Computed values

Calculations on the recoil ejection of SiH2 from the surface of hydrogen-modified silicon (100) (starting surface: clean, p(2×2) asymmetric dimers, amount added: 10.2 atoms/nm²) (COM kick to SiH2 along the outward normal, E_recoil = 6.548 eV, 2 Si-Si bonds to slab, group's Si at depth 1.27 Å from topmost atom, A_cell = 1.18 nm², T = 0 K, one run) with r2SCAN molecular dynamics yield a kinetic energy of the SiH2 along the normal (at 8.41 fs) of 5.61 eV, a kinetic energy of the SiH2 along the normal (at 18.07 fs) of 3.78 eV, a kinetic energy of the SiH2 along the normal (at 29.02 fs) of 2.14 eV, a kinetic energy of the SiH2 along the normal (at 45.3 fs) of 0.84 eV, a kinetic energy of the SiH2 along the normal (at 73.9 fs) of 0.26 eV and a kinetic energy of the SiH2 along the normal (at 124.5 fs) of 0.10 eV.